{"compound": "SnTiNb2S8", "space_group": "Cm", "method": "LDA", "density of states within about 0.4 eV of the Fermi energy [states/eV per atom]": 0.390}
{"compound": "AlB2-type NbB2", "space_group": "P6/mmm", "system": "Al substituting for B, 12.5% Al", "method": "PBEsol", "density of states within about 0.4 eV of the Fermi energy [states/eV per atom]": 0.339}
{"compound": "TeSe2", "system": "neutral Se vacancy in a sheet, 36-atom cell", "method": "HSE12", "remark": "doubtful: the cells may differ in a second way, such as a distortion that only some of them made, so their differences needn't come from the stated change", "electron affinity (EA) [eV]": 4.43}
{"compound": "La₂BiTe", "space_group": "R3̄m", "method": "MACE-MPA-0 (machine-learned potential)", "enthalpy of formation [eV/atom]": -1.37}
{"compound": "BaMgO₂", "space_group": "P3₁21", "method": "rigid-ion Morse (force field)", "modulus of rigidity (Hill average) [GPa]": 25.65, "Young's modulus E in the Hill approximation [GPa]": 68.50, "stiffness matrix element C11 [GPa]": 106.3, "stiffness matrix element C12 [GPa]": 59.23, "stiffness matrix element C13 [GPa]": 52.78, "stiffness matrix element C33 [GPa]": 87.35}
{"compound": "Al₂Ge₂O₇", "space_group": "P2₁/m", "system": "neutral vacant O site (VO) (site 5 of 5), 44-atom simulation cell", "method": "HSE06", "theoretical largest energy gap near the Fermi level [eV]": 3.423, "theoretical E_LUMO − E_HOMO [eV]": 3.423}
{"compound": "2H delafossite YCuO₂", "system": "Ru-on-Y substitution (RuY), 1-in-8 replacement", "method": "PBEsol", "ΔE_sub [eV]": 8.35}
{"compound": "TiCl₃ (titanium(III) chloride)", "space_group": "C2/c", "system": "neutral vacant Cl site (VCl) (site 3 of 3), 32-atom simulation cell", "method": "r2SCAN+D3(BJ)-ATM", "net spin magnetic moment per cell [Bohr magnetons]": 9, "maximum local spin moment [Bohr magnetons]": 1.186}
{"compound": "CaZnSn", "space_group": "F4̄3m", "system": "(110) slab, film 7.0 angstroms in thickness", "method": "PBEsol", "remark": "doubtful", "vacuum work function [eV]": 3.86}
{"compound": "VHfTaC₃", "space_group": "I4mm", "system": "(100) slab, film 9.4 angstroms in thickness", "method": "HSE06", "theoretical bandgap energy [eV]": 0.00}
{"compound": "HfZrZn₂Ga₄", "space_group": "I4/mmm", "method": "r2SCAN-L", "mean atomic volume [Å^3/atom]": 16.4}
{"compound": "Cu₂CrSe₄", "space_group": "P4̄2m", "system": "vanadium-on-Cr substitution, 1-in-4 replacement", "method": "rev-vdW-DF2", "ΔE_sub [eV]": -1.06}
{"compound": "HCrO₂", "space_group": "Pc", "system": "Mn-on-Cr substitution (MnCr), 1-in-12 replacement", "method": "BEEF-vdW", "net spin magnetic moment per cell [Bohr magnetons]": 1, "maximum local spin moment [Bohr magnetons]": 3.642}
{"compound": "Cd₄S₃Se", "space_group": "Pmmm", "method": "MACE-MPA-0 (machine-learned potential)", "bulk modulus B [GPa]": 67}
{"compound": "Hf₃Ti₂S₅Se₅", "space_group": "Cm", "system": "freestanding sheet, 2 monolayers", "method": "HSE06+D3(BJ)", "theoretical lowest direct bandgap [eV]": 0.818}
{"compound": "CaRh₂Si₂", "space_group": "I4/mmm", "method": "r2SCAN+SOC", "density of states within about 0.2 eV of the Fermi energy [states/eV per atom]": 0.296}